DFT results

Ta3VSi4 [Pmmm] was studied in PET-OMat-S (machine-learned potential), where its shear modulus (Hill average) equals 58.32 GPa, its Young's modulus (Hill average) equals 156.8 GPa, its Poisson's ratio (Hill average) equals 0.344, its longitudinal speed of sound in a polycrystal equals 5.067 km/s, its transverse speed of sound in a polycrystal equals 2.469 km/s and its elastic Debye temperature equals 332.5 K.
Within MACE-MPA-0 (machine-learned potential), TiO2 [P3_221] is found to have a shear modulus (Hill average) of 15.86 GPa, a Young's modulus (Hill average) of 41.23 GPa, an elastic constant C11 of 57.13 GPa, an elastic constant C12 of 21.31 GPa, an elastic constant C13 of 23.48 GPa and an elastic constant C33 of 58.40 GPa. As measured, TiO2 (phase not stated) has a Young's modulus of 285 GPa (ceramic). As measured, TiO2 (tetragonal) has a shear modulus of 113 GPa (polycrystal, 293 K).